Ta<sub>5</sub>Si<sub>3</sub>N (P6<sub>3</sub>/mcm, #193), dilute limit of Cr doping by DFT-PBEsol → Ta-site substitutional solution enthalpy of Cr -0.37 eV, E<sub>sol</sub>(Cr_Ta) at the solubility limit 0.11 eV, volume change per Cr atom substituting for Ta -6.3 Å³